Relaxed structures from a DFT study of H2 adsorbed on Mo(321) precovered with 10.8 O per nm²

They can include metastable forms and reference structures, such as a clean host or a free molecule. Learned potentials proposed many of the starting structures, and made any amorphous part.

A slab (H2Mo66O12), relaxed in rev-vdW-DF2 with the first 30 atoms held:
80
Lattice="9.9571 0 0 -1.9914 11.1768 0 0 0 25" pbc="T T F"
Mo 0 0 6
Mo 7.966 1.863 6
Mo 5.974 3.726 6
Mo 3.983 5.588 6
Mo 1.991 7.451 6
Mo 0 9.314 6
Mo 2.987 0.532 6.841
Mo 0.996 2.395 6.841
Mo 8.961 4.258 6.841
Mo 6.97 6.121 6.841
Mo 4.978 7.983 6.841
Mo 2.987 9.846 6.841
Mo 5.974 1.065 7.683
Mo 3.983 2.927 7.683
Mo 1.991 4.79 7.683
Mo 0 6.653 7.683
Mo 7.966 8.516 7.683
Mo 5.974 10.379 7.683
Mo 8.961 1.597 8.525
Mo 6.97 3.46 8.525
Mo 4.978 5.322 8.525
Mo 2.987 7.185 8.525
Mo 0.996 9.048 8.525
Mo -0.996 10.911 8.525
Mo 3.983 0.266 9.366
Mo 1.991 2.129 9.366
Mo 0 3.992 9.366
Mo 7.966 5.854 9.366
Mo 5.974 7.717 9.366
Mo 3.983 9.58 9.366
Mo 6.997 0.783 10.218
Mo 5.009 2.643 10.213
Mo 3.014 4.503 10.209
Mo 1.021 6.373 10.202
Mo -0.975 8.235 10.21
Mo 6.993 10.099 10.214
Mo 8.023 3.15 11.048
Mo 6.033 5.012 11.035
Mo 4.04 6.872 11.029
Mo 2.038 8.74 11.029
Mo 0.043 10.607 11.032
Mo 0.043 1.304 11.058
Mo 2.992 1.843 11.933
Mo 1.023 3.72 11.922
Mo -0.982 5.561 11.937
Mo 6.976 7.429 11.936
Mo 4.979 9.285 11.927
Mo 2.983 11.154 11.928
Mo 4.103 4.225 12.748
Mo 2.089 6.096 12.742
Mo 0.09 7.959 12.743
Mo 8.043 0.481 12.762
Mo 6.072 2.354 12.758
Mo 8.048 9.821 12.766
Mo 1.031 0.967 13.493
Mo 7.037 4.682 13.497
Mo 5.024 6.531 13.48
Mo 3.018 8.394 13.47
Mo 1.021 10.27 13.477
Mo 8.961 2.822 13.569
Mo 3.788 1.74 14.423
Mo 1.83 3.623 14.404
Mo -0.158 5.507 14.421
Mo 7.785 7.336 14.431
Mo 5.776 9.159 14.418
Mo 3.775 11.028 14.415
O 3.791 3.736 14.743
O 1.811 5.622 14.74
O 5.744 1.842 14.757
O -0.205 7.488 14.752
O 7.74 9.324 14.757
O 5.739 11.125 14.757
O 3.871 9.153 15.145
O 1.877 11.037 15.146
O 1.896 1.746 15.151
H 7.857 2.53 15.192
O 0.008 3.69 15.199
O 7.891 5.474 15.162
O 5.882 7.291 15.155
H 8.399 1.934 15.253
